Computed values

Q: What does rSCAN give for Ni (Fm-3m)?
A: The magnetic moment is 0.72 μB/atom.
Measurements on Ni (Fm-3m) find a saturation moment per atom of 0.61 μB (fcc, 0 K).

Q: What does DFT (PBEsol) give for Fe₂H₂Th (No. 191)?
A: The magnetic moment is 0.47 μB/atom.

Task: estimate the DFT (PBEsol) result for Mn6RuPtN2 (P4/mmm) (+0.75% biaxial strain in the (001) plane) (remark: doubtful).
Answer: magnetic moment 1.07 μB/atom

Task: estimate the TPSS result for NaLaRu2O6 (Imm2).
Answer: magnetic moment 0.40 μB/atom